Simulation summary

r2SCAN run on hexagonal Ga5Lu3Ni (P-62m), r2SCAN structure finished: mean Fermi velocity v_F = 5.29 ×10⁵ m/s